| compound | case | method | remark | result |
|---|---|---|---|---|
| HCOOH* decomposition to CHOH* and O* on the (111) face of iridium carrying 1.9 acetylacetonate groups per square nanometer | 1.61 nm² cell, acac: acetylacetonate | harmonic transition-state theory on optB88-vdW//rev-vdW-DF2 | the same calculation in rev-vdW-DF2 missed its lab check on clean surfaces' barriers | log10 k_f(200 °C) in s⁻¹ 1.6; log10 k_f(300 °C) in s⁻¹ 3.4; log10 k_f(400 °C) in s⁻¹ 4.6; log10 of the backward rate constant in site⁻¹ s⁻¹ at 300 °C and unit coverages 6.8 |
| reaction Mo(CH2CHCH2)Cp(CO)* → MoCp(CO)* + CH2CHCH2* on Mo(321) | - | harmonic transition-state theory on rev-vdW-DF2 | this method missed its lab check on barriers; an adsorbate's ring lies on the surface, and has nearly left its metal | log10 k_f(200 °C) in s⁻¹ 8.4; log10 k_f(300 °C) in s⁻¹ 9.3; log10 k_f(400 °C) in s⁻¹ 9.9 |
| SiH3Cl* dissociation to SiH2Cl* + H* over Si-precovered, Si-terminated tetragonal WSi2(112) (14.5 adatoms/nm²) | 1.24 nm² cell | harmonic transition-state theory on r²SCAN+rVV10//rev-vdW-DF2 | the same calculation in rev-vdW-DF2 missed its lab check on clean surfaces' barriers; the surface itself rearranges; the layer rearranges into a lower form than its reference; an adsorbed state may be short-lived; the search may have missed a lower arrangement of the layer | log10 k_f(200 °C) in s⁻¹ 8.1; log10 k_f(300 °C) in s⁻¹ 8.6; log10 k_f(400 °C) in s⁻¹ 9.0 |
| Si2H6* → 2 SiH3* on Si-terminated C54 TiSi2(111) with 10.3 CH3/nm² preadsorbed | 1.36 nm² cell | harmonic transition-state theory on rev-vdW-DF2 | this method missed its lab check on clean surfaces' barriers; the surface itself rearranges; the layer rearranges into a lower form than its reference; an adsorbed state may be short-lived; the layer has a lower arrangement that the search missed; the barrier may be too high, as the path starts above the reactants' lowest state; the program warned about an electronic state; counts from the reactant's rearranged layer; the top may be too high, as its layer is in a higher form than the reactant's; may include a further rebuilding of the surface; the barrier may be too low, as DFT didn't follow the whole path | log10 k_f(200 °C) in s⁻¹ -20.8; log10 k_f(300 °C) in s⁻¹ -14.4; log10 k_f(400 °C) in s⁻¹ -9.9 |
| dissociation step *Al(CH3)2ClF → *Al(CH3)ClF + *CH3 on the (110) facet of RuAl terminated by both Al and Ru | - | harmonic transition-state theory on r²SCAN+rVV10//rev-vdW-DF2 | the same calculation in rev-vdW-DF2 missed its lab check on barriers; an adsorbate has partly split; the barrier may be too low, as DFT didn't follow the whole path; the slab's lower magnetic state isn't used | log10 k_f(200 °C) in s⁻¹ 10.7; log10 k_f(300 °C) in s⁻¹ 11.1; log10 k_f(400 °C) in s⁻¹ 11.4 |
| Co(CH2CHCH2)(CO)3* → Co(CH2CHCH2)(CO)2* + CO* on I-precovered (5.1 nm⁻²) Co/Si-terminated CoSi(100) | 1.56 nm² cell | harmonic transition-state theory on rev-vdW-DF2 | this method missed its lab check on clean surfaces' barriers; may be too fast, as any rise to the separated fragments isn't counted | log10 k_f(200 °C) in s⁻¹ -7.8; log10 k_f(300 °C) in s⁻¹ -4.6; log10 k_f(400 °C) in s⁻¹ -2.4; log10 of the reactive uptake coefficient at 300 °C, excluding site blocking by the layer -18.8 |
| SiBrCl* → SiBr* + Cl* on the Sc/Si-terminated ScSi(010) surface (lattice constants c < a < b) | - | harmonic transition-state theory on RPBE//rev-vdW-DF2 | the barrier may be far too high, as the path may not begin at the reactant's lowest pose; the saddle is mainly another motion than the bond's breaking | log10 k_f(200 °C) in s⁻¹ 8.2; log10 k_f(300 °C) in s⁻¹ 9.0; log10 k_f(400 °C) in s⁻¹ 9.5 |
| reaction Ti(CH2)(CH3)Cp2* → Ti(CH3)Cp2* + CH2* on N/Ti-terminated TiN(100) | - | harmonic transition-state theory on rev-vdW-DF2 | this method missed its lab check on barriers; the barrier may be too low, as DFT didn't follow the whole path | log10 k_f(200 °C) in s⁻¹ 0.1; log10 k_f(300 °C) in s⁻¹ 2.5; log10 k_f(400 °C) in s⁻¹ 4.2; log10 of the backward rate constant in site⁻¹ s⁻¹ at 300 °C and unit coverages 3.3 |
| splitting of adsorbed Rh(acac)(CO)2 into Rh(CH3C(O)CHC(CH2)O)(CO)2* and H* on Rh(111) with a preadsorbed Al density of 11.4 per nm² | 1.57 nm² cell, acac: acetylacetonate | harmonic transition-state theory on rev-vdW-DF2 | this method missed its lab check on clean surfaces' barriers; the surface itself rearranges; a bond is so stretched that an adsorbate may be little more than its pieces; it may split as it lands; the layer has a lower arrangement that the search missed; the search may have missed a lower arrangement of the layer; may be too fast, as any rise to the separated fragments isn't counted; further bonds break past the saddle | log10 k_f(200 °C) in s⁻¹ 0.9; log10 k_f(300 °C) in s⁻¹ 3.1; log10 k_f(400 °C) in s⁻¹ 4.6 |
| conversion of adsorbed CH2CCH2 and adsorbed oxygen into adsorbed CH2CCH and adsorbed OH on Pt(111) | - | harmonic transition-state theory on RPBE//rev-vdW-DF2 | - | log10 of the forward rate constant in site⁻¹ s⁻¹ at 200 °C and unit coverages 0.6; log10 of the forward rate constant in site⁻¹ s⁻¹ at 300 °C and unit coverages 2.7; log10 of the forward rate constant in site⁻¹ s⁻¹ at 400 °C and unit coverages 4.3; log10 of the backward rate constant in site⁻¹ s⁻¹ at 300 °C and unit coverages 2.5 |
| the reaction AlCpCl* → Al(Cp)* + Cl* on Al/Co-terminated CoAl(110) | - | harmonic transition-state theory on optB88-vdW//rev-vdW-DF2 | the same calculation in rev-vdW-DF2 missed its lab check on barriers; an adsorbate's ring lies on the surface, and has nearly left its metal | log10 k_f(200 °C) in s⁻¹ 3.0; log10 k_f(300 °C) in s⁻¹ 4.6; log10 k_f(400 °C) in s⁻¹ 5.8 |
| decomposition of Ni(CH2CHCH2)2* to Ni(CH2CHCH2)* + CH2CHCH2* on CH3-covered Al/Ni-terminated NiAl(110) at 6.4 CH3/nm² | 0.94 nm² cell | harmonic transition-state theory on r²SCAN+rVV10//rev-vdW-DF2 | the same calculation in rev-vdW-DF2 missed its lab check on clean surfaces' barriers; the barrier may be far too high, as the path may not begin at the reactant's lowest pose; the layer rearranges into a higher form than its reference, and a lower one may exist; may be too fast, as any rise to the separated fragments isn't counted | log10 k_f(200 °C) in s⁻¹ 0.0; log10 k_f(300 °C) in s⁻¹ 2.1; log10 k_f(400 °C) in s⁻¹ 3.5; log10 of the reactive uptake coefficient at 300 °C, excluding site blocking by the layer -9.4 |
| reaction ScCp2Cl* → ScCpCl* + (Cp)* on Al/Sc-terminated Al3Sc(111) precovered with 6.9 CH3 per nm² | 2.03 nm² cell | harmonic transition-state theory on RPBE//rev-vdW-DF2 | the barrier may be far too high, as the path may not begin at the reactant's lowest pose; DFT didn't follow the whole path; may be too fast, as any rise to the separated fragments isn't counted; the reactant is unbound in this method, so this means little | log10 k_f(200 °C) in s⁻¹ -17.4; log10 k_f(300 °C) in s⁻¹ -12.2; log10 k_f(400 °C) in s⁻¹ -8.6 |
| dissociation of adsorbed CH3CH(CH3)NCCH2 into adsorbed CH3C(CH3)NCCH2 and H on Ni/Si-terminated NiSi(010) (b < a < c setting) | - | harmonic transition-state theory on r²SCAN+rVV10//rev-vdW-DF2 | the same calculation in rev-vdW-DF2 missed its lab check on barriers | log10 k_f(200 °C) in s⁻¹ 4.3; log10 k_f(300 °C) in s⁻¹ 5.7; log10 k_f(400 °C) in s⁻¹ 6.7; log10 of the backward rate constant in site⁻¹ s⁻¹ at 300 °C and unit coverages 5.1; log10 of the fraction of gas-phase collisions with the surface that lead to reaction at 300 °C 0.0 |
| dissociation of adsorbed SiBr4 into SiBr3* and Br* on Si-terminated Mo5Si3(110) | - | harmonic transition-state theory on optB88-vdW//rev-vdW-DF2 | the same calculation in rev-vdW-DF2 missed its lab check on barriers | log10 k_f(200 °C) in s⁻¹ 10.2; log10 k_f(300 °C) in s⁻¹ 10.7; log10 k_f(400 °C) in s⁻¹ 11.0; log10 of the backward rate constant in site⁻¹ s⁻¹ at 300 °C and unit coverages -5.4; log10 of the fraction of gas-phase collisions with the surface that lead to reaction at 300 °C -0.9 |
| reaction Co(iPr-amd)2* + H* → Co(iPr-amd)* + HiPr-amd* on Co(0001) | HiPr-amd: N,N'-diisopropylacetamidine, iPr-amd: N,N'-diisopropylacetamidinate | harmonic transition-state theory on RPBE//rev-vdW-DF2 | a lower minimum lies just before the saddle; DFT didn't follow the whole path | log10 of the forward rate constant in site⁻¹ s⁻¹ at 200 °C and unit coverages 6.7; log10 of the forward rate constant in site⁻¹ s⁻¹ at 300 °C and unit coverages 8.0; log10 of the forward rate constant in site⁻¹ s⁻¹ at 400 °C and unit coverages 9.0 |